First-principles data

We ran r²SCAN on intermetallic Fe4Co (Fmmm) and found that its theoretical bandgap is 0.0 eV.
We ran r²SCAN+rVV10 on Cs2Gd6N2Te7 (C2/m) and found that its B/G ratio is 2.12, its vl is 3.02 km s⁻¹, its S-wave velocity VS is 1.63 km s⁻¹, its Debye velocity is 1.82 km s⁻¹, its Debye temperature θD is 168 K and its amorphous limit of the lattice thermal conductivity is 0.34 W m⁻¹ K⁻¹.
We ran r²SCAN on TiMo2Cr (F-43m) and found that its perceptual lightness L* is 82, its CIELAB red-green coordinate a* is 0.00, its CIELAB b* (+ yellow, − blue) is 3 and its chroma in the CIE L*a*b* colour space is 3.
We ran r²SCAN on intermetallic Ta2MoFe (Fm-3m) and found that its magnetization M is 0.0 μ_B/atom.